{"formula": "C5H13Cl3N2Mn", "sg": "P2_1", "xc": "SevenNet-0+D3(BJ) (machine-learned potential)", "Hill shear modulus [GPa]": 3.99, "E_Hill [GPa]": 10.96, "Poisson's ratio from the Hill-averaged bulk and shear moduli": 0.375}
{"formula": "Fe5Al3", "sg": "Cmmm", "case": "+1.5% uniaxial strain along [001]", "xc": "BEEF-vdW", "remark": "doubtful", "volume per atom [A^3/atom]": 12}
{"formula": "ordered Ta0.5Nb0.5", "sg": "Pmm2", "xc": "r2SCAN", "density of states within about 0.4 eV of the Fermi energy [states/eV per atom]": 1.341, "relative energy vs. Fd-3m ordering [meV atom⁻¹]": -2.552}
{"formula": "chromium gallium selenide (CrGaSe3)", "sg": "P2_1/m", "case": "ferromagnetic", "xc": "TM", "maximum atom-resolved spin moment [μB]": 2.986}